Calculated properties

wittichenite BiCu3S3 by PBEsol, harmonic, on the crystal relaxed again in that (remark: relaxed again to a volume 9% smaller than its ground state's) -> frequency of the highest optical mode at Γ with LO–TO splitting 357 cm⁻¹
calcite-type FeBO3 by HSE06+D3 (remark: D3 may have made this false) -> frequency of the highest optical mode at Γ with LO–TO splitting 1405 cm⁻¹
perovskite KCuF3 [I4/mcm] by r²SCAN+rVV10 (remark: with HSE06's ε∞) -> frequency of the highest optical mode at Γ with LO–TO splitting 576 cm⁻¹
T′-Nd2CuO4 by r²SCAN+D4 (remark: with HSE06's ε∞) -> frequency of the highest optical mode at Γ with LO–TO splitting 627 cm⁻¹
rhombohedral CrBr3 by revPBE+D3 (remark: D3 may have made this false) -> frequency of the highest optical mode at Γ with LO–TO splitting 303 cm⁻¹
MgO [Fm-3m] by B3LYP -> frequency of the highest optical mode at Γ with LO–TO splitting 715 cm⁻¹, wavenumber of the LO mode at the zone centre 715 cm⁻¹ [measured: zone-centre LO phonon 740 cm⁻¹ (single crystal, derived from assignment of two-phonon Raman spectrum, second-order Raman)]
rock-salt EuS [Fm-3m] by r²SCAN+D3 (remark: the same as without the splitting, since it is a metal in r²SCAN+D3) -> frequency of the highest optical mode at Γ with LO–TO splitting 205 cm⁻¹ [measured: zone-centre LO phonon 266 cm⁻¹ (300 K)]
Ta2AlC MAX phase by revTPSS (remark: the same as without the splitting, since it is a metal in revTPSS) -> frequency of the highest optical mode at Γ with LO–TO splitting 685 cm⁻¹